crystal	symmetry	theory	remark	result
film of GeS(100) (Pnma) on AlTaO4(010) (Pbcn), lattice match 2	-	r²SCAN+rVV10 with HSE06 band edges	-	valence offset (film less substrate) 2.75 eV; conduction offset (film less substrate) -0.544 eV
Im-3m Na(100) on P4/mmm PdHg(111), fit 4	-	r²SCAN+rVV10	-	work of separation 1.62 J/m²; shortest distance across 2.82 Å; contact potential -1.88 eV
YPt3(111) (Pm-3m) on SrZnO2(001) (Pnma)	-	r²SCAN+rVV10 with HSE06 band edges	this method failed a lab check: a barrier's change between two metals on one substrate	electron barrier 0.829 eV; hole barrier 3.03 eV
F-43m AlAs(110) on Pnma Ca3SiO(100)	-	r²SCAN+rVV10 with HSE06 band edges	-	valence offset (film less substrate) -1.07 eV; conduction offset (film less substrate) 0.355 eV
film of Ca4Bi2O(001) (I4/mmm) on Sr4As2O(001) (I4/mmm), lattice match 2	-	r²SCAN+rVV10 with HSE06 band edges	-	valence offset (film less substrate) 0.907 eV; conduction offset (film less substrate) 0.0818 eV
ZrMo2O8(001) (C2/c) on CuInSe2(110) (I-42d)	-	r²SCAN+rVV10	-	work of separation 0.627 J/m²; shortest distance across 2.21 Å; interface dipole 0.113 eV
Ti3Se4(10-10) (P63/m) on Al(111) (Fm-3m)	-	r²SCAN+rVV10	-	work of separation 1.38 J/m²; shortest distance across 2.66 Å; contact potential -0.473 eV
Zn(0001)/Al2O3(11−20) (corundum structure)	-	r²SCAN+rVV10	-	spacing 2.27 Å
TmAu(110) (Pm-3m) on ScNbO4(010) (P2/c)	-	r²SCAN+rVV10	this method failed a lab check: work of separation	work of separation 1.58 J/m²
monolayer PtSe2/Rh(100) interface	-	r²SCAN+rVV10 with HSE06 band edges	the sheet didn't stay whole; this method failed a lab check: a barrier's change between two contacts, against spectra	electron barrier 1.11 eV; hole barrier 0.634 eV
Na(100) (Im-3m) on Nb3Sn(100) (Pm-3n)	-	r²SCAN+rVV10	-	work of separation 1.17 J/m²; shortest distance across 3.09 Å; contact potential -1.50 eV
NaBr(110) (Fm-3m) on ScAlN2(010) (Pmc21) [wurtzite (10-10)]	-	r²SCAN+rVV10	-	work of separation 0.984 J/m²; shortest distance across 2.32 Å; interface dipole -0.346 eV
Pt(100) (Fm-3m) on HfSiO4(110) (I41/amd)	-	r²SCAN+rVV10	this method failed a lab check: work of separation	work of separation 1.02 J/m²
P63/mmc RhTe(10-10) on Pm-3m RbAu(110)	-	r²SCAN+rVV10	this method failed a lab check: work of separation	work of separation 0.818 J/m²
ScPt3(111) (Pm-3m) on GeSb2Te4(0001) (R-3m)	-	r²SCAN+rVV10	this method failed a lab check: work of separation	work of separation 1.43 J/m²
BaNiO3(10-10) (P63/mmc) on Ga2O3(100) (C2/m)	-	r²SCAN+rVV10	-	work of separation 0.859 J/m²; shortest distance across 2.17 Å; interface dipole -2.18 eV
Bi2TeS2	R3m	r²SCAN+D4	-	formation energy -0.38 eV/atom
Th3N4(0001) (R-3m) on AgLaOS(001) (P4/nmm)	-	r²SCAN+rVV10	-	shortest distance across 2.15 Å; interface dipole 0.594 eV
ZrIr3(100) (Pm-3m) on Ni3Ge(100) (Pm-3m)	-	r²SCAN+rVV10	-	work of separation 5.10 J/m²; shortest distance across 2.43 Å; contact potential 0.0887 eV
ZnS(111)A (F-43m) on SnS2(0001) (P-3m1)	-	r²SCAN+rVV10	-	shortest distance across 2.64 Å; interface dipole -0.198 eV
PbZrO3/BaZrO3 interface, (001) orientation, at the in-plane lattice constant of PbZrO3	-	a dielectric-dependent hybrid + SOC	-	hole barrier from the first layer into the second 1.02 eV; computed first layer's gap 3.49 eV; computed second layer's gap 5.26 eV
film of Xe(100) (Fm-3m) on Ca3BiN(100) (Pm-3m)	-	r²SCAN+rVV10 with HSE06 band edges	-	valence offset (film less substrate) -6.24 eV; conduction offset (film less substrate) 0.0211 eV
In(101) (I4/mmm) on Co2Si(001) (Pnma)	-	r²SCAN+rVV10	-	work of separation 2.40 J/m²; shortest distance across 2.54 Å; contact potential -0.782 eV
HfS3 on HfNCl	-	r²SCAN+rVV10 with HSE06 band edges	this method failed a lab check: barrier for holes	hole barrier from the lower sheet into the upper -0.921 eV